Calculated properties

a regular Si-Si bond with added H and F near the interface of SiO2 on Si(001) (model 2) (1.9 Å into the Si from interface 1) was studied in DFT-r2SCAN (remark: one site in one model; not checked against measurements), where its passivation energy with atoms taken from or released to H₂ and F₂ molecules, EF at mid-gap of Si (negative exothermic) equals -4.22 eV and its passivation reaction energy (negative if exothermic) from HF (Fermi level at mid-gap of Si) equals -1.41 eV.